DFT results

Formula	Symmetry	System	Theory	Shortest He-Ni distance [Å]	Shortest He-Si distance [Å]	Distance of He from the nearest ideal Ni site [Å]	Length of He's hop [Å]
trinickel silicide (Ni3Si)	Pm-3m	helium hopping between interstitial positions, at the top of the highest barrier on the 3D diffusion pathway, 1 Ni and 1 Si neighboring He	DFT (r2SCAN)	1.58	1.83	1.12	2.03